hybrid DFT (HSE06) predicts that ordered In0.2Al0.8P0.8As0.2 (space group No. 160) (-2% uniaxial strain parallel to [1-100]) has a calculated smallest direct gap of 2.744 eV. DFT-PBEsol gives HfOsCoGa (space group No. 216) (constrained to the HfFeCoGa lattice) a density of states within about 0.2 eV of the Fermi level of 0.202 states/eV per atom, a mean Fermi velocity of 2.653 10⁵ m/s and a largest spin moment on one atom of 0.000 μB. hybrid DFT (HSE06) gives Ni2B (dinickel boride) (space group No. 140) ((001) biaxial strain, ε = +1%) a density of states within about 0.2 eV of the Fermi level of 0.390 states/eV per atom, an energy relative to the unstrained cell of 2.728 meV/atom and a mean in-plane stress, positive in tension of 4.667 GPa. optPBE-vdW gives beta-zirconium monosilicide a formation energy of -0.9 eV/atom. When ZrSi (phase not stated) is measured, the formation enthalpy is -154.81 kJ/mol, or -0.80224 eV/atom (298 K). PET-MAD-S 1.6 (machine-learned potential) gives TlInSe2 (space group R3m) a formation energy of -0.7 eV/atom. DFT (LDA) gives F (space group Cmce) (remark: doubtful: it relaxed to a cell whose proportions differ from the given one's by over 8%) a volume of 11 Å³/atom. mBEEF predicts that Zr8Fe3Ni (space group No. 89) has a density of states within about 0.4 eV of the Fermi level of 0.959 states/eV per atom. optB88-vdW predicts that ZrAg2 (space group No. 139) (constrained to the YAg2 lattice) has a density of states within about 0.2 eV of the Fermi level of 0.657 states/eV per atom and a mean Fermi velocity of 2.072 10⁵ m/s. hybrid DFT (HSE06) gives AlInGa2S4Se2 (space group P1) a formation energy of -0.8 eV/atom. r2SCAN+SOC predicts that ordered TaAs0.25P0.75 (space group No. 8) has a formation energy of -0.9 eV/atom. evGW0@r2SCAN predicts that CsRbGeBr4 (space group No. 107) ((110) biaxial strain, ε = -2%) has a calculated band gap of 2.3 eV. r2SCAN+rVV10 predicts that MgPb3Sn2Te6 (space group C2/m) has a formation energy of -0.5 eV/atom. PET-MAD-S 1.6+D3(BJ) (machine-learned potential) predicts that PoTeSe4 (space group No. 10) has a lowest optical phonon at the zone centre (negative if imaginary) of 19.75 cm⁻¹. DFT-PBEsol gives B4N2PAs (space group No. 160) a bulk modulus of 206 GPa. DFT (r2SCAN) predicts that Ru3Cu2Ag (space group No. 156) (constrained to the Ru3Ir2Ag lattice) has a calculated band gap of 0.0 eV. MVS gives KLi2As (space group No. 160) (remark: doubtful) a hole mass (harmonic mean over directions) of 0.562 m_e. DFT (r2SCAN) predicts that Sn2GeSi (space group Pmm2) (at 0.5 GPa) has a longest distance from Si to its first shell of neighbours of 2.600 Å and a change in volume of -0.845 %. DFT (r2SCAN) gives CaO2 (calcium dioxide) (space group No. 71) (under 10 GPa) a volume of 12 Å³/atom. hybrid DFT (HSE06) gives Au3VTe4 (space group P-43m) a calculated band gap of 1.0 eV. DFT-PBEsol predicts that CrSn4 (space group No. 229) has a density of states within about 0.2 eV of the Fermi level of 0.628 states/eV per atom, a spin polarisation near the Fermi level of 34.51 %, a shear modulus (Hill average) of 35.00 GPa, a Young's modulus (Hill average) of 87.99 GPa, an elastic constant C11 of 110.4 GPa and an elastic constant C12 of 35.35 GPa. hybrid DFT (HSE06) gives LaAgMgGa4 (space group P4/mmm) a bulk modulus of 61 GPa. DFT-PBEsol gives ordered TaGe0.25Sn0.75 (space group No. 65) (remark: without LO-TO splitting) a highest zone-center phonon frequency of 208 cm-1. hybrid DFT (HSE06) gives LaRu2SiAs (space group I4mm) (at 6 GPa) a density of states within about 0.2 eV of the Fermi level of 0.316 states/eV per atom. PET-MAD-S 1.6 (machine-learned potential) gives CdAg6Al (space group No. 123) a formation energy of 0.0 eV/atom.